Simulation summary

PBEsol predicts that the (110) surface of NaBi (P4/mmm) (4.9 Å film) has a work function of 3.0 eV.